triclinic MgAl2TeSe3 (space group P1, triclinic) / r2SCAN+rVV10 shifted to the HSE06 gap / RI at 589 nm (vibration direction 28° from b) 2.46 / refractive index at 589 nm nearly normal to the bc plane 2.46 / n (λ = 589 nm, E at 53° to c) 2.49
tetragonal YFe2Co9 (space group P4/mbm, tetragonal) / DFT (r2SCAN) / nearest-neighbour Co–Co distance 2.21 Å / nearest-neighbour bond length d(Fe–Co) 2.58 Å / nearest-neighbour bond length d(Y–Co) 2.95 Å
orthorhombic LaNiNb2N4 (space group Cmcm, orthorhombic) / DFT (r2SCAN) / unscreened free-electron (Drude) plasma energy 2.14 eV / lowest principal unscreened plasma frequency 0.52 eV / lowest plasmon frequency 14.09 eV / onset of interband transitions 0.53 eV / solar absorptivity of the opaque material 53 % / fraction of daylight transmitted by a 10-nm-thick film 25 %
triclinic Ho5V2O12 (space group P-1, triclinic) / r2SCAN+U / ⟨μ_spin(V)⟩ including induced moments 0.50 μ_B
cubic Rb2InPuO6 (space group Fm-3m, cubic) / DFT (r2SCAN) / volume per atom 14.9 A^3/atom
monoclinic C7H3NO4Pb (space group P2_1/c, monoclinic) / r2SCAN+rVV10 shifted to the HSE06 gap / n∞ 1.88 / high-frequency relative permittivity 3.52 / index of refraction n for 589 nm light 1.93 / optical anisotropy Δn in the long-wavelength limit 0.244 / birefringence at a wavelength of 589 nm 0.265 / Abbe value 23
hexagonal Li2Co12P7 (space group P-6, hexagonal) / DFT (r2SCAN) / ⟨q_Bader⟩(Li) 0.88 e / ⟨q_Bader⟩(Co) 0.15 e / ⟨q_Bader⟩(P) -0.52 e
monoclinic Fe2Co2Al7 (space group C2/m, monoclinic) / DFT (r2SCAN) / μ_Fe 2.00 μ_B / μ_Co 0.91 μ_B
YSc2B6 (space group P6/mmm) / DFT (r2SCAN) / ⟨q_Bader⟩(Y) 1.63 e / ⟨q_Bader⟩(Sc) 1.60 e / ⟨q_Bader⟩(B) -0.81 e
monoclinic KTlSiSeS2 (space group C2/m, monoclinic) / r2SCAN+rVV10 / average electron effective mass 1.10 m_0
CsRb2CdBr5 (space group I4/mcm) / r2SCAN+rVV10 / average electron effective mass 0.49 m_0
hexagonal CaNi2Al9 (space group P6/mmm, hexagonal) / DFT (r2SCAN) / (ρλ)_max (worst transport axis) 19.9 ×10⁻¹⁶ Ω m²